| Formula | Symmetry | System | Theory | Remark | Result |
|---|---|---|---|---|---|
| Ga4Al3BN4As4 | P3m1 | - | PET-OMat-S (machine-learned potential) | - | bulk modulus 95 GPa |
| (010)-oriented Ge2N2O surface | No. 36 | film 5.8 angstroms in thickness | HSE06@PBE | - | electron affinity 4.55 eV |
| ScCu2AlO4 | No. 12 | - | DFT (LDA) | doubtful | hole mass (harmonic mean over directions) 5.865 m_e |
| Sr2CuO3 | Immm | (100) surface, 5.3 Å film | DFT-PBEsol | doubtful: it includes the strain energy of another functional's geometry | surface energy 1.85 J/m2 |
| (100)-oriented CoPtGeSi surface | No. 4 | film 14.4 angstroms in thickness | DFT-PBE | - | surface energy 0.68 J/m2 |
| ZnAl2O4 spinel | No. 227 | - | DFT-HSE06 | - | calculated widest gap near the Fermi level 5.937 eV; calculated gap between filled and empty levels 5.937 eV |
| Ge3N4 | No. 220 | neutral native germanium interstitial (Ge_i), simulation box of 28 atoms | DFT-PBE | - | largest shift of a host atom 1.104 Å |
| Sn3CuO4 | No. 99 | neutral vacancy on the oxygen sublattice (VO) (next to 2 Cu), 32-atom supercell, referenced to the pure elements | MACE-MPA-0 (machine-learned potential) | doubtful: it includes the strain energy of another functional's geometry | defect formation energy 2.47 eV |